Formula, Case, Functional, Remark, Result
"Ru(0001), with a quarter layer of O in hcp hollows (2×2)", "surface Ru atom (bonded to O and 9 Ru, and to O of the adsorbate; 1.1 Å below the adsorbate-free surface's top heavy atom; one of 4 alike) beside reacted O2 (split into 2 × O (on Ru)), coverage 0.99 per nm²", PBEsol ΔSCF on r2SCAN+rVV10 geometries, other products may be lower, "core-level Ru 3d5/2 binding energy (from the Fermi level, calibrated to one measured line) 280.32 eV; core-level Ru 3d5/2 binding-energy shift (relative to the substrate's own line) 0.33 eV"
bare RuAl(110), "surface Ru atom (bonded to 6 Al and 4 Ru, and to Si and I of the adsorbate; 0.3 Å above the adsorbate-free surface's top heavy atom) beside reacted SiI4 (split into ISi (on Ru) and 3 × I (on Ru)), coverage 1.00 per nm²", RPBE ΔSCF on r2SCAN+rVV10 geometries, "its lab check passed, but had no case like this; its calibration, in a metal, may not carry over; other products may be lower", "core-level Ru 3d5/2 binding energy (from the Fermi level, calibrated to one measured line) 279.10 eV"